An O atom (bonded to 1 In, 1 Ga and 1 Zn; 1.78 Å from the defect) at interstitial H (charge -1; as a hydroxyl; nearest metals Zn at 2.4 Å, Ga at 2.7 Å, In at 2.8 Å, In at 2.9 Å and Zn at 3.3 Å) in InGaZnO$_4$ (amorphous) was studied in LAK on r²SCAN geometries (remark: such values missed their lab check; a learned potential made the glass; metals trap two of the electrons, and in HSE06 such forms are almost never as stable as charge +1; includes a lasting rearrangement of the glass), where its ¹⁷O C_Q equals -3.49 MHz. Within LAK on r²SCAN geometries, an O atom (bonded to 2 In and 2 Zn; 3.08 Å from the defect) at an O vacancy holding one H (charge +1; as H on metal; the missing O was bonded to 2 In, 1 Ga and 1 Zn; nearest metals In at 2.0 Å, In at 2.2 Å, Zn at 2.5 Å, Ga at 2.8 Å and Zn at 3.6 Å) in amorphous In-Ga-Zn-O (In:Ga:Zn = 5:1:3) (remark: such values missed their lab check; a learned potential made the glass; the structure isn't a minimum in HSE06) is found to have a ¹⁷O C_Q of -1.83 MHz. An O atom (bonded to 2 Ga and 1 Zn; 3.35 Å from the defect) at interstitial H (charge -1; as H on metal; nearest metals Zn at 1.7 Å, Zn at 1.7 Å, Zn at 2.6 Å, Ga at 2.6 Å and Zn at 3.4 Å) in non-crystalline Ga-Zn oxide of metal composition Ga:Zn = 1:2 was studied in HSE06 on r²SCAN geometries (remark: such values missed their lab check; a learned potential made the glass; usually not the lowest form at this charge), where its ¹⁷O C_Q equals 5.92 MHz. Within LAK on r²SCAN geometries, an O atom (bonded to 2 In and 1 Ga; 3.39 Å from the defect) at interstitial H (charge -1; as a hydroxyl; nearest metals Ga at 2.7 Å, Zn at 2.7 Å, In at 2.9 Å, In at 2.9 Å and In at 3.1 Å) in amorphous In-Ga-Zn-O (In:Ga:Zn = 2:2:1) (remark: such values missed their lab check; a learned potential made the glass; metals trap two of the electrons, and in HSE06 such forms are almost never as stable as charge +1) is found to have a ¹⁷O C_Q of 5.55 MHz.